{"compound": "V2TiSi2C5", "space_group": "P3m1", "system": "-0.5% equibiaxial strain in (0001)", "method": "r2SCAN", "strain normal to the (0001) plane [%]": 0.357}
{"compound": "Nb3Cr", "space_group": "P4/mmm", "method": "PBEsol", "formation energy [eV per atom]": 0.06}
{"compound": "C28H22O2S4", "space_group": "P2_1/c", "system": "under an applied pressure of 3 GPa", "method": "LDA", "computed smallest direct gap [eV]": 1.206}
{"compound": "MnGa2Al6", "space_group": "P-62m", "system": "-1% uniaxial strain along [0001]", "method": "r2SCAN", "volume [Å³ per atom]": 15.3}
{"compound": "Sr2FeCuP2", "space_group": "P-6m2", "method": "r2SCAN", "remark": "not the ground state", "magnetic moment [μB per atom]": 0.52}
{"compound": "C2ZnN2", "space_group": "I-42d", "system": "under an applied pressure of 12 GPa", "method": "optB88-vdW", "computed smallest direct gap [eV]": 4.634}
{"compound": "Fe2AgGa3", "space_group": "P4/mmm", "method": "HSE03", "remark": "doubtful: it relaxed to a cell whose proportions differ from the given one's by over 8%", "density of states within about 0.2 eV of the Fermi level [states/eV per atom]": 0.285, "spin polarisation near the Fermi level [%]": -14.90, "largest spin moment on one atom [μB]": 2.761}
{"compound": "BeCd2SSe2", "space_group": "Cm", "method": "HSE06", "computed smallest direct gap [eV]": 2.254, "hole mass (harmonic mean over directions) [m_e]": 0.372, "shear modulus (Hill average) [GPa]": 25.12, "Young's modulus (Hill average) [GPa]": 66.25, "Poisson's ratio (Hill average)": 0.319, "longitudinal speed of sound in a polycrystal [km/s]": 4.328}
{"compound": "Cu2ZnTiS2Se2", "space_group": "Ama2", "method": "PET-OMat-S (machine-learned potential)", "volume [Å³ per atom]": 20.8}
{"compound": "TaFe3", "space_group": "Pm-3m", "method": "PBEsol", "density of states within about 0.2 eV of the Fermi level [states/eV per atom]": 1.068, "mean Fermi velocity [10⁵ m/s]": 3.355, "spin polarisation near the Fermi level [%]": -39.65, "shear modulus (Hill average) [GPa]": 87.06, "Young's modulus (Hill average) [GPa]": 233.7, "elastic constant C11 [GPa]": 302.9}
{"compound": "disodium cyanamide (Na2CN2)", "space_group": "C2/m", "system": "+2% equibiaxial strain in (001)", "method": "HSE06", "computed smallest direct gap [eV]": 4.481, "hole mass (harmonic mean over directions) [m_e]": 2.286, "energy relative to the unstrained cell [meV/atom]": 2.637, "mean in-plane stress, positive in tension [GPa]": 1.421}
{"compound": "Cd2Hg3S2Te3", "space_group": "Imm2", "system": "under an applied pressure of 1.5 GPa", "method": "PBEsol", "volume [Å³ per atom]": 23.9}
{"compound": "FePbTeO6", "space_group": "P312", "method": "r2SCAN", "largest spin moment on one atom [μB]": 1.791}
{"compound": "Co3Si", "space_group": "P6_3/mmc", "method": "PBEsol", "density of states within about 0.2 eV of the Fermi level [states/eV per atom]": 1.409, "spin polarisation near the Fermi level [%]": -60.94, "largest spin moment on one atom [μB]": 1.019}
{"compound": "CuMnO2", "space_group": "P-1", "system": "-1% [100] uniaxial strain", "method": "PBEsol", "electron effective mass [electron masses]": 0.97}
{"compound": "Ru2Pt2PdMn2Ni", "space_group": "C2/m", "method": "PET-OMat-S (machine-learned potential)", "formation energy [eV per atom]": -0.06}
{"compound": "TiCu3Al2", "space_group": "P63/mmc", "method": "WC", "density of states within about 0.4 eV of the Fermi level [states/eV per atom]": 0.469}
{"compound": "cubic spinel zinc gallate", "system": "+1.6% axial strain along [001] at fixed cross-section", "method": "PBEsol", "energy relative to the unstrained cell [meV/atom]": 1.441, "uniaxial stress, positive in tension [GPa]": 3.990}
{"compound": "Li4Ba2SrCaBi4", "space_group": "C2/m", "method": "HSE06", "formation energy [eV per atom]": -0.97}
{"compound": "La2PdCdSb2O2", "space_group": "P-4m2", "method": "r2SCAN", "density [g/cm³]": 7.244, "mean distance to the nearest neighbour [Å]": 2.604, "lattice constant a [Å]": 4.159, "lattice constant c [Å]": 10.23, "mean distance from the Cd site to its 8 nearest neighbours [Å]": 2.878}
{"compound": "MgHg2Zn3S6", "space_group": "Cm", "method": "PET-OMAD-S (machine-learned potential)", "volume [Å³ per atom]": 21.6}
{"compound": "VRh3", "space_group": "Pm-3m", "system": "-0.8% biaxial strain in the (001) plane", "method": "MS-PBEl", "remark": "doubtful: the average over energy may be far from the value at the Fermi level itself, and can even change the other way", "density of states within about 0.2 eV of the Fermi level [states/eV per atom]": 0.503}
{"compound": "Nb2Sn3S10", "space_group": "C2/m", "method": "rVV10", "remark": "without LO-TO splitting", "highest zone-center phonon [cm⁻¹]": 394}
{"compound": "IrTl2SbO8", "space_group": "Cmmm", "method": "LDA", "remark": "doubtful: the smearing may have much effect on the result", "magnetic moment [μB per atom]": 0.06}